DFT results

Calculations on an O atom (neighbours Zn at 1.86 Å (which has 3 O), Zn at 1.90 Å (4 O), In at 2.16 Å (6 O); 2.95 Å from the defect) at an O vacancy holding one H (charge -1; as H on metal; the missing O was bonded to 1 In and 2 Ga; nearest metals Ga at 1.6 Å, Ga at 1.8 Å, In at 2.3 Å, Zn at 3.2 Å and Zn at 3.2 Å) in low-density non-crystalline InGaZnO4 (mass density 4.75 g/cm³) with r2SCAN (remark: not checked against measurements; a learned potential made the glass; metals trap two of the electrons, and in HSE06 such forms are almost never as stable as charge +1; without the cell's charged background, about 0.2 eV higher per unit of positive charge; with the core hole its sign may differ) yield an initial-state O 1s binding-energy shift (relative to its element's mean in the defect-free film) of -0.41 eV and an initial-state O 1s binding-energy shift (relative to the same atom without the defect) of -1.00 eV.